Computed values

Q: What does r2SCAN+SOC give for the (100) surface of YAu2Ga2 (space group I4/mmm) (4.0 Å film)?
A: The surface energy is 1.17 J/m².

Q: What does r²SCAN give for the (010) facet of CaAl2O4 (calcium monoaluminate) (space group #11) (slab thickness = 7.5 Å)?
A: The surface energy is 1.10 J/m².

Q: What does HSE12+SOC give for the (001) surface of Ca2AgN (space group Cmcm) (7.3 Å film) (remark: doubtful: it includes the strain energy of another functional's geometry)?
A: The surface energy is 0.59 J/m².

Q: What does EAM (force field) give for the (101) surface of Ti2TaCo3 (space group P4/mmm) (8.2 Å film)?
A: The surface energy is 2.04 J/m².

Task: estimate the r²SCAN result for the (10-11) surface of PtNi2Sn4 (space group R-3m) (10.7 Å film).
Answer: surface energy 0.98 J/m²

Task: estimate the optB88-vdW result for the (100) facet of CaCu2GaGe (space group #44) (slab thickness = 12.0 Å) (remark: doubtful: it includes the strain energy of another functional's geometry).
Answer: surface energy 1.15 J/m²

Task: estimate the MS0 result for the (010) facet of ScRh6Ga5 (space group #65) (slab thickness = 19.2 Å) (remark: doubtful: it includes the strain energy of another functional's geometry).
Answer: surface energy 1.59 J/m²

Q: What does HISS give for the (010) facet of CuSnSbSe3 (space group #11) (slab thickness = 10.0 Å) (remark: doubtful: it includes the strain energy of another functional's geometry)?
A: The surface energy is 0.22 J/m².

Q: What does r2SCAN+D3(BJ) give for the (100) facet of TiNbO4 (space group #51) (slab thickness = 3.9 Å) (remark: doubtful: it includes the strain energy of another functional's geometry)?
A: The surface energy is 0.55 J/m².

Q: What does PBEsol give for the (001) facet of Pd6AuIn5 (space group #71) (slab thickness = 13.6 Å)?
A: The surface energy is 0.99 J/m².

Task: estimate the r2SCAN+rVV10 result for the (100) facet of Na2AgAsS4 (space group #82) (slab thickness = 10.5 Å) (remark: doubtful: it includes the strain energy of another functional's geometry).
Answer: surface energy 0.31 J/m²

Task: estimate the MS0 result for the (11-20) facet of Li2TlAsI6 (space group #148) (slab thickness = 10.8 Å) (remark: doubtful: it includes the strain energy of another functional's geometry).
Answer: surface energy 0.12 J/m²